formula & symmetry & system & method & remark & result \\
\hline
AlN & - & substitutional Sb on the N site, M$_{tot}$ = 1 μ_B at q = +5, M$_{tot}$ = 0 μ_B at q = +4, metastable state at q = +4 & HISS & one charge is never the lowest (negative U); the spin is unsure; an unsure charge correction & mass-weighted displacement ΔQ between charge states +5 and +4 7.41 amu^½ Å; peak atomic displacement for the +5/+4 charge-state pair 0.70 Å \\
amorphous InGaZnO$_4$ after 0.9 per nm² O-to-2 Br replacements on the bare surface & - & recoil ejection of ZnBr from the surface, ZnBr (bridging ligands included) kicked normal to and out of the surface, 2 Zn-O, 1 Zn-Br and 1 Br-Zn bonds to the surface, Zn lying 1.53 Å below the top atom, 1.16 nm² lateral cell, 0 K & HSE06 on r²SCAN geometries & not checked against measurements; a learned potential made the glass & energy to remove a neutral ZnBr fragment to infinity without any relaxation 6.46 eV \\
CdTe & - & Ti interstitial & HSE06 & a lower state may be missing; this method missed its lab check on levels & ZPL (h⁺ capture at q = +1) 1.17 eV; Franck–Condon shift for hole capture at charge +1 0.21 eV; ⟨ħω⟩ (h⁺ capture, initial q = +1) 15 meV; lower bound on the HR factor for hole capture at charge +1 13.7; classical barrier height E$_b$ for nonradiative h⁺ capture at q = +1 1.10 eV; PL peak position for radiative hole capture by the +1 charge state 0.96 eV \\
an O vacancy with added Cl near the interface of SiO2 on the polar faces of GaN & - & 0.7 Å into the amorphous SiO2 from interface 1, the Ga face, (0001), of GaN against SiO2 & TASK & one site in one model; includes a wider rearrangement of the stack; the same calculation in HSE06 missed its lab check & ε(+1/-1) − E$_{VBM}$, GaN 2.40 eV \\
zinc-blende AlAs & F-43m & Be on Al's site next to O on As's site, charge 0, atom: Be with 3 As at 2.21 Å, part of the defect & HSE06 ΔSCF on r²SCAN geometries & such values missed their lab check, which had only other elements; one k-point can split like atoms by about 0.3 eV & Be 1s BE shift referenced to the beryllium-on-aluminum defect with charge -1 0.82 eV \\
clean Ge(001) 2×1 & - & reaction Si3H8(g) → Si3H7* + H* (dissociative adsorption) at neighbouring atoms of two dimers in one row (bare Ge and bare Ge), periodic surface cell, 2.56 nm² & rev-vdW-DF2//r²SCAN+rVV10 & r2SCAN+rVV10 missed its lab check on barriers & barrier height referenced to the adsorbed state 0.47 eV; transition state energy with respect to the isolated reactants -0.12 eV; E$_a$,rev 1.26 eV; ΔE‡_overall, largest rise from any state to a subsequent one 0.47 eV \\
amorphous gallium zinc oxide with an atomic Ga:Zn ratio of 5:1 & - & O atom (bonded to 3 Ga; 2.80 Å from the defect) at an O vacancy with one H 2.1 Å away (charge -1; as H on metal; the missing O was bonded to 3 Ga; the metals nearest to the vacant site are Ga at 1.5 Å, Ga at 1.7 Å, Ga at 2.5 Å, Ga at 3.5 Å and Zn at 3.5 Å) & HSE06 on r²SCAN geometries & such values missed their lab check; a learned potential made the glass; metals trap two of the electrons & ¹⁷O NMR quadrupolar coupling parameter C_Q 4.32 MHz \\
HfZrO4 & P21 & interstitial Au, an ordered alloy & r²SCAN & the guest may have taken a host atom's site; this charge state isn't settled & QTAIM charge of the Au atom with the defect in the -2 charge state -0.77 e \\
gaseous SnMe3(OSiMe3) & - & name: trimethyl(trimethylsiloxo)tin & G0W0@ωB97X-D3(BJ)//ωB97X-D3(BJ) & not checked against measurements & ionization energy of occupied level 14, counted from the highest, degenerate levels grouped 28.6 eV \\
interstitial O atom near the interface of Al$_2$O$_3$ with Al$_{0.25}$Ga$_{0.75}$N(0001) & - & 5.9 Å into the Al0.25Ga0.75N from interface 1, the Ga face, (0001), of Al0.25Ga0.75N against Al2O3, bonded to 1 Al + 3 Ga at charge +2, bonded to 1 Al + 2 Ga at charge -2 & HISS & one site in one model; a metastable level in HSE06; its depth differs with its charge; the same calculation in HSE06 missed its lab check & ε(-1/-2) − E$_{VBM}$, Al$_{0.25}$Ga$_{0.75}$N 3.02 eV \\
Ge DB with Ge_2O backbonding near the SiO$_2$/Ge(001) interface & - & 0.6 Å into the Ge from interface 1, total charge 0, reaction: Ge• + NH3 → Ge-NH2 + H & r²SCAN+rVV10 & one path at one site in one model; the bonds that change differ from those named; the released atom ends up bonded, not free; not checked against measurements & transition-state energy relative to the isolated neutral dangling bond and gas-phase NH$_3$ 1.27 eV; formation energy of the final state from the neutral dangling bond and gas-phase NH$_3$ 0.92 eV \\
hydroxyl-covered α-Al$_2$O$_3$(1-102) with terminal OH at 4.1/nm² and bridge-bonded OH at 4.1/nm² & - & band of the O-H stretch of hydrogen-bonded OH bonded to three Al (4 modes per cell) at the reacting site before the step O-H* + HfCl4 → O-HfCl3* + HCl, supercell cross-section 1.2 nm² & PBEsol & - & mean bond length ⟨r⟩ of the stretching bonds 1.053 Å \\